crystal, system, functional, remark, charge-state transition level (2+/1+) referenced to the VBM [eV], charge-state transition level (1+/0) referenced to the VBM [eV], acceptor ionization energy (0/1-) [eV]
an extra Fe atom in organosilicate glass (SiCOH) with CH2 as a quarter of its bridges, mean over cells' lowest sites, r2SCAN+rVV10 on r2SCAN geometries, not checked against measurements; the glass is a bond-switching model, 1.36, 2.55, 4.20